Calculated properties

pristine Al(111), ordered monolayer of the phosphonic acid C11H23O3P (R-PO(OH)2 → RPO3H* + ½ H2, R = undec-10-enyl), grafting density 3.63 molecules/nm², 1 per simulation cell by BEEF-vdW on rev-vdW-DF2 geometries (remark: this kind of calculation missed its lab check; such changes were mostly too negative; a thicker slab binds a little more weakly) -> change in work function on coating -1.44 eV